Simulation summary

Ru monomer at a close-packed step on Ag(100); RPBE (remark: the adatom is metastable, as it's lower once it enters or rearranges the surface); step-foot site energy referenced to the terrace -0.364 eV